Simulation summary

Formula; Space group; Method; Result
TiCoIr6; P4/mmm; r2SCAN meta-GGA; "electrons per atom (filled shells, Ti 3d) 2.9; band centre from the Fermi level (filled shells, Ti 3d) -2.69 eV; electrons per atom (filled shells, Co 3d) 7.6; band centre from the Fermi level (filled shells, Co 3d) -3.05 eV; electrons per atom (filled shells, Ir 5d) 7.9; band centre from the Fermi level (filled shells, Ir 5d) -3.50 eV"
CsNaIn₂I₈; P3̄, No. 147; r2SCAN+rVV10; "electrons per atom (filled shells, Cs 5p) 6.0; band centre from the valence band top (filled shells, Cs 5p) -7.36 eV; electrons per atom (filled shells, In 5s) 1.0; band centre from the valence band top (filled shells, In 5s) -5.56 eV; electrons per atom (filled shells, In 5p) 1.6; electrons per atom (filled shells, I 5p) 5.3"
La₃Pd₂Sn₄; C2/m, No. 12; r2SCAN meta-GGA; "electrons per atom (filled shells, La 5d) 2.0; band centre from the Fermi level (filled shells, La 5d) -1.96 eV; electrons per atom (filled shells, La 4f) 0.2; band centre from the Fermi level (filled shells, La 4f) -1.36 eV; electrons per atom (filled shells, Pd 4d) 9.3; band centre from the Fermi level (filled shells, Pd 4d) -2.97 eV"
Ca2AuP; P21/m; r2SCAN meta-GGA; "electrons per atom (filled shells, Au 5d) 9.8; band centre from the valence band top (filled shells, Au 5d) -4.21 eV; electrons per atom (filled shells, P 3p) 4.8; band centre from the valence band top (filled shells, P 3p) -1.78 eV"